Calculated properties

CdAl2Se4 in I-42m was studied in AM05, where its ΔHf equals -0.74 eV atom⁻¹.

Be₂Zr in P6/mmm was studied in r2SCAN, where its ΔHf equals -0.19 eV atom⁻¹.

Within BEEF-vdW, TaV2S5Se in P3m1 (remark: doubtful: it relaxed to a cell whose proportions differ from the given one's by over 8%) is found to have a ΔHf of -0.92 eV atom⁻¹.

Zr6Zn2P in P-62m was studied in r2SCAN+D3(BJ), where its ΔHf equals -0.55 eV atom⁻¹.

ScRhSe in F-43m was studied in r2SCAN, where its ΔHf equals -1.17 eV atom⁻¹.

Within LDA, K₂O₈PbSe₂ in R3̄m is found to have a ΔHf of -1.32 eV atom⁻¹.

O₆Pb₃Sn in R3̄ was studied in LDA (remark: doubtful: it includes the strain energy of another functional's geometry), where its ΔHf equals -1.54 eV atom⁻¹.

BaH₂Pd in R3̄m was studied in PBEsol, where its ΔHf equals -0.47 eV atom⁻¹.

HfO₈TiZr₂ in P4̄2m was studied in r2SCAN+D3(BJ)-ATM (remark: doubtful: it includes the strain energy of another functional's geometry), where its ΔHf equals -3.67 eV atom⁻¹.

Within r2SCAN, Ga₃Hf₂O₃Zr₄ in P1 is found to have a ΔHf of -1.51 eV atom⁻¹.

Within MACE-MPA-0 (machine-learned potential), NiZn2Si in I4/mmm is found to have a ΔHf of -0.05 eV atom⁻¹.

Within r2SCAN+D3(BJ), Hf2TiSe6 in R-3 is found to have a ΔHf of -1.46 eV atom⁻¹.

InRb₂S₄Sc in P3̄m1 was studied in r2SCAN, where its ΔHf equals -1.57 eV atom⁻¹.

Cd₂Mg₂STe₃ in Cm was studied in r2SCAN, where its ΔHf equals -0.89 eV atom⁻¹.

Nb₃W₄ in R3m was studied in HSE06, where its ΔHf equals -0.06 eV atom⁻¹.

Within BLYP, Ag2NiSn in P4/mmm is found to have a ΔHf of 0.24 eV atom⁻¹.

Within PET-MAD-S 1.6 (machine-learned potential), Al6P3As2Sb in Pmm2 is found to have a ΔHf of -0.58 eV atom⁻¹.

CaEuGe₆PdPt in Amm2 was studied in PET-OMat-S (machine-learned potential), where its ΔHf equals -0.58 eV atom⁻¹.

Within LDA, AuNi₂Pb in Fm3̄m is found to have a ΔHf of 0.09 eV atom⁻¹.

ErNbSi in P4/nmm was studied in PET-OMat-S (machine-learned potential), where its ΔHf equals -0.63 eV atom⁻¹.

Within AM05, ordered In₀.₅Ga₀.₅As in P3m1 (remark: doubtful: it includes the strain energy of another functional's geometry) is found to have a ΔHf of -0.25 eV atom⁻¹.

AlIn₆N₇ in R3m was studied in PET-OMat-S (machine-learned potential), where its ΔHf equals -0.12 eV atom⁻¹.

AuPdZn in I4mm was studied in PET-OMAD-S (machine-learned potential), where its ΔHf equals -0.35 eV atom⁻¹.

ZrCo2BSi in I4mm was studied in r2SCAN, where its ΔHf equals -0.66 eV atom⁻¹.